F-43m InSb(100) on Pnnm CaBr2(010) by r2SCAN+rVV10 → ideal work of separation 0.21 J/m², minimum atom–atom distance between film and substrate 2.85 angstrom, interface dipole barrier -0.56 eV